DFT results

compound & symmetry & case & theory & remark & result & lab value \\
\hline
cubic NaHgPbSb & F-43m, No. 216 & - & PBEsol & - & theoretical gap between filled and empty levels 0.000 eV & - \\
PbSnS2 & R-3m & In substituting for Sn, 1 in 7 & PBEsol & - & substitution energy 0.3 eV & - \\
monoclinic Mg₂La₈In & C2/m, No. 12 & (001) surface, t_film = 22.8 Å & SOGGA & - & work function 3.0 eV & - \\
monoclinic MgNiSi₃ & C2/m, No. 12 & - & HSE06 & - & density of states within about 0.4 eV of the Fermi level 0.194 states/eV per atom & - \\
cubic PdAl₂ & Fm-3m, No. 225 & molybdenum-for-aluminum substitution (Mo_Al), 1 out of 32 & r2SCAN & doubtful & substitution energy 2.8 eV & - \\
Hf4InC2As & P-6m2 & (11-20) surface, 6.7 Å film & PBEsol & - & density of states within about 0.2 eV of the Fermi level 0.558 states/eV per atom & - \\
TaSn3S4Se4 & Pm & sheet, 1 layer & HSE06+D3(BJ) & - & theoretical band gap 0.0 eV & - \\
tetragonal TaNbCo₅Ni & P4/mmm, No. 123 & neutral cobalt vacancy (V_Co) (next to 8 Co and 4 Nb), 32-site supercell & r2SCAN & - & spin polarisation near the Fermi level -59.96 %; largest spin moment on one atom 0.907 μB & - \\
2H-AgNiO2 & P63/mmc & neutral F interstitial, 32-atom cell, from the pure elements & r2SCAN+rVV10 & doubtful: it includes the strain energy of another functional's geometry & formation energy 0.7 eV & - \\
BaPt2P3 & P21/c & - & PBEsol & - & mean distance from Pt to its 4 nearest neighbours 2.332 Å & - \\
TiS3 & P21/m & - & GLLB-SC & - & theoretical widest gap near the Fermi level 0.759 eV; theoretical gap between filled and empty levels 0.759 eV & band gap 1.3 eV \\
orthorhombic Rb₂CdPb & Cmcm, No. 63 & antimony-for-lead substitution (Sb_Pb), 1 out of 8 & r2SCAN & - & lattice constant a 11.45 Å; lattice constant b 8.958 Å; lattice constant c 6.655 Å; mean distance from the doped site to its 2 nearest neighbours 2.847 Å; change in volume per atom -0.994 % & - \\
hexagonal LaPt₄Pd & P-6m2, No. 187 & - & HSE12s & - & density of states within about 0.4 eV of the Fermi level 0.524 states/eV per atom & - \\
B8 AlP & - & (11-20) surface, t_film = 8.9 Å & PBEsol & - & density of states within about 0.4 eV of the Fermi level 0.218 states/eV per atom & - \\
monoclinic Mn₂SnS₆ & C2/m, No. 12 & - & v2-sregTM & doubtful: the gap is so narrow that the bands may be inverted & mean electron effective mass 0.87 m_e & - \\
ZrMoN2 & P31m & neutral Zr-on-Mo antisite (6-fold site), 36-atom cell, from the pure elements & AM05 & doubtful: it includes the strain energy of another functional's geometry & formation energy -2.6 eV & - \\